C54 TiGe2 (Fddd) by DFT (PBE) (remark: doubtful) => density of states at the Fermi level 0.369 states/eV per atom
Ti2GaCuO6 (P4/mmm) by PBEsol+U => density of states at the Fermi level 0.432 states/eV per atom, spin polarization P close to the Fermi level -22.81 %, largest on-site spin moment 0.082 μB
CuSnO2 (P4mm) by PBE+D3(BJ) (remark: doubtful) => density of states at the Fermi level 0.432 states/eV per atom, average Fermi velocity 3.441 10⁵ m/s
omega-Ti by revPBE => density of states at the Fermi level 0.846 states/eV per atom